Simulation summary

clean (110) surface of tungsten, reaction Mo(C6H6)2 → C12H11Mo* + H* (by C-H scission) at a full inhibitor layer of bis(dimethylamino)dimethylsilane (bound by SiMe2(NMe2)2 → SiC4H12N* + C2H6N*; 1.3 per nm²), less one molecule per cell,, at a gas pressure of 10 Pa, in a 1.48 nm² simulation cell | transition-state theory on optB88-vdW//r²SCAN+rVV10 (remark: not checked against measurements; with estimated vibrations) | Arrhenius parameter E_a for the rate constant from the adsorbed state at 250 °C: 0.34 eV | log10 of the forward rate constant from the adsorbed state (s⁻¹) at 250 °C: 9.9 | log10(k_rev/s⁻¹) at 250 °C: 7.5